First-principles data

(1 1 2)-oriented tetragonal NdPdBi2 surface (space group P4/nmm, No. 129)
functional: r2SCAN+rVV10
electron work function: 4.14 eV

Ba2Bi (space group I4/mmm), (112) surface
functional: r2SCAN+rVV10
electron work function: 2.48 eV

YMoB3 (space group P21/m), (111) surface
functional: r²SCAN
electron work function: 3.68 eV

In3Te2Se2 (space group C2/m), (001) surface
functional: r2SCAN+rVV10
electron work function: 4.69 eV

(1 0 0)-oriented tetragonal V4Zn5 surface (space group I4/mmm, No. 139)
functional: r²SCAN
electron work function: 3.59 eV

(0 0 1)-oriented tetragonal Pm3Nb2N6 surface (space group I4/mmm, No. 139)
functional: r²SCAN
electron work function: 2.84 eV

(0001)-oriented hexagonal Hf2Se surface (space group P63/mmc, No. 194)
functional: r2SCAN+rVV10
electron work function: 4.97 eV

(10-10)-oriented hexagonal Zr6FeSn2 surface (space group P-62m, No. 189)
functional: r²SCAN
electron work function: 3.89 eV

(1 0 2)-oriented tetragonal Fe4CoB2P surface (space group I4/mcm, No. 140)
functional: r²SCAN
electron work function: 4.69 eV

(1 3 0)-oriented orthorhombic RuBe4 surface (space group Cmcm, No. 63)
functional: r²SCAN
electron work function: 4.74 eV

(3 1 1)-oriented L21 Ni2NbGa surface, spin-paired calculation
functional: r²SCAN
electron work function: 4.46 eV

(1 1 -1)-oriented monoclinic BiIrO4 surface (space group C2/c, No. 15)
functional: r²SCAN
electron work function: 4.92 eV

(3 0 1)-oriented monoclinic Sc4ZrO surface (space group C2/c, No. 15)
functional: r²SCAN
electron work function: 3.14 eV

(1 3 1)-oriented orthorhombic HfCrB4 surface (space group Cmmm, No. 65)
functional: GGA-PBEsol
electron work function: 4.58 eV

(1 1 0)-oriented orthorhombic Sr3Cu4Zn4 surface (space group Immm, No. 71)
functional: r²SCAN
electron work function: 2.69 eV

B2 MnZn (space group Pm-3m), (211) surface
functional: r²SCAN
electron work function: 4.33 eV

(10-14)-oriented trigonal Y2Hf3N4 surface (space group P-3m1, No. 164)
functional: r²SCAN
electron work function: 2.26 eV

KSn4Te5 (space group C2/m), (001) surface
functional: r2SCAN+rVV10
electron work function: 3.05 eV

(1 0 1)-oriented orthorhombic RhPdSn surface (space group Pnma, No. 62)
functional: r²SCAN
electron work function: 4.63 eV

Ti2Ni3P3 (space group Pnma), (001) surface, no spin
functional: r²SCAN
electron work function: 4.59 eV

(10-11)-oriented hexagonal BiInO2 surface (space group P63/mmc, No. 194)
functional: r2SCAN+rVV10
electron work function: 4.54 eV

(01-11)-oriented trigonal Li3ScBi2 surface (space group P-3m1, No. 164)
functional: r²SCAN
electron work function: 2.91 eV

(1 1 2)-oriented tetragonal Fe5Co surface (space group P4/mmm, No. 123)
functional: r²SCAN
electron work function: 4.08 eV

(1 1 0)-oriented monoclinic Fe8Co2Ga surface (space group C2/m, No. 12)
functional: r²SCAN
electron work function: 3.84 eV